Calculated properties

1. intermediate in the gas-phase ligand metathesis Pt(CH2CHCH2)2 + AlCl3 → Pt(CH2CHCH2)Cl + Al(CH2CHCH2)Cl2, 2S+1 = 1, both reactant-side and product-side bonds present: ωB97M-V//ωB97X-D3(BJ) (remark: not checked against measurements) H_rel (298 K, separated reactants as zero) -103.7 kJ mol⁻¹
2. the reaction IrO(EtCp)* → Ir(EtCp)* + O* on Ir(111): optB88-vdW//rev-vdW-DF2 (remark: the same calculation in rev-vdW-DF2 missed its lab check) ETS − EIS, with the adsorbed reactant as initial state 0.37 eV
3. polar orthorhombic (Pca21) Hf0.5Zr0.5O2 with Al on 6.25% of the cation sites, Sc on 6.25% of the cation sites and compensating vacancies on 3.12% of the O sites, stress-free, one quasi-random Hf14Zr14Al2Sc2O62 cell: DFT (PBEsol) (remark: not checked against measurements; a more distorted form of the stress-free polar phase is lower) mean electronic dielectric constant 5.18
4. amorphous In-Ga-Zn-O (In:Ga:Zn = 1:1:2), 36 Zn atoms, defect-free, melt-quenched sample 5: HSE06 on r²SCAN geometries (remark: such values missed their lab check; a learned potential made the glass) overall mean magnitude of the ⁶⁷Zn NMR quadrupolar coupling C_Q 22.4 MHz, magnitude of the ⁶⁷Zn quadrupole coupling constant C_Q averaged over the 31 atoms with 4 O nearest neighbors 22.1 MHz, magnitude of the ⁶⁷Zn quadrupole coupling constant C_Q averaged over the 4 atoms with 5 O nearest neighbors 17.3 MHz
5. Ru (0001), bare, reaction Zr(NMe2)4 → C8H23N4Zr* + H* (by C-H scission; Zr(NMe2)4 = tetrakis(dimethylamido)zirconium), at a gas pressure of 10 Pa, in a 1.01 nm² simulation cell: transition-state theory on rev-vdW-DF2//r²SCAN+rVV10 (remark: this method missed its lab check on sticking probabilities; crowded by its periodic images) Ea(from adsorbed state, 250 °C) in the Arrhenius rate law 0.29 eV, decadic logarithm of the rate coefficient in s⁻¹ for reaction out of the adsorbed state at 250 °C 10.4, log10 of the rate constant of the reverse reaction in s⁻¹ at 250 °C 4.8, log10 of the reactive sticking coefficient at 250 °C 0.0
6. La-doped rocksalt Ga0.75Sc0.25N with 8.33% of the cation sites substituted, zero stress, one Ga32Sc12La4N48 special quasirandom structure (SQS): r²SCAN+rVV10 effective coordination number of N 4.3, average bond length of N 2.086 Å
7. amorphous In-Ga oxide (In:Ga = 1:2), O atom (bonded to 2 In and 1 Ga at 1.87 to 2.05 Å), defect-free, quenched sample 1: r²SCAN with semicore states (remark: such values missed their lab check; a learned potential made the glass) ¹⁷O QCC (C_Q) 5.24 MHz
8. bixbyite Y2O3, interstitial hydrogen paired with the oxygen self-interstitial, most stable geometry for each charge state: hybrid DFT (HSE06) (remark: not checked against measurements) V_rel (q = -1, EF = VBM) 9.6 Å^3, relaxation volume in charge state -1 with the Fermi level at the conduction band minimum 4.9 Å^3, lower bound over defect orientations of the formation energy change per unit tensile biaxial strain in the (001) plane, charge -1, Fermi level at VBM -147 meV/%, largest (most positive) strain derivative of the formation energy among defect orientations, (001) biaxial tension, charge state -1, Fermi level at the valence band maximum -51 meV/%, minimum ∂E_form/∂ε over orientations, uniaxial tension along [110] with lateral relaxation, charge state -1, Fermi level at Ev -109 meV/%, upper limit over orientations of the formation energy vs. tensile strain slope, uniaxial stress along [110], charge -1, Fermi energy at the valence band edge -9 meV/%
9. amorphous SiO2 with 4.1 OH per nm², reaction [C5H9O2]* + MoO2Cl2 → Cl* + [C5H9O2]MoO2Cl at a full inhibitor layer of pivalic acid (bound by tBuCOOH + OH* → C5H9O2* + H2O; 2.8 per nm²), 1.45 nm² cell: ωB97M-V//r²SCAN+rVV10 (remark: not checked against measurements; one patch of a glass that a learned potential made; the slab has a lower form) transition-state level, with the zero of energy at the separated reactants 1.07 eV, transition-state energy relative to the adsorbed state 1.77 eV, overall energy change of reaction from isolated reactants to isolated products 1.52 eV
10. wurtzite-type GaN with lanthanum substituted on 33.3% of the cation sites, zero stress, one Ga32La16N48 special quasirandom structure (SQS): DFT (LDA) (remark: not checked against measurements) a-axis length 3.394 Å, c-axis lattice constant 5.466 Å
11. the gas-phase reaction W(NtBu)2Et2 → W(NtBu)2Et + Et: a collision-limit estimate on PBE0-D3(BJ) (remark: not checked against measurements) upper bound on log10(k∞/s⁻¹) at 200 °C -13.5, upper bound on log10(k∞/s⁻¹) at 300 °C -7.5, upper bound on log10(k∞/s⁻¹) at 400 °C -3.4
12. Mo/N-terminated β-Mo2N(001) with adsorbed MoI3: detailed balance with unit sticking on optB88-vdW//rev-vdW-DF2 (remark: the same calculation in rev-vdW-DF2 missed its lab check on binding energies; some starts fell apart, so it may be short-lived) log₁₀ of the desorption rate coefficient in s⁻¹ at 200 °C -40.9, log₁₀ of the desorption rate coefficient in s⁻¹ at 300 °C -30.7, log₁₀ of the desorption rate coefficient in s⁻¹ at 400 °C -23.5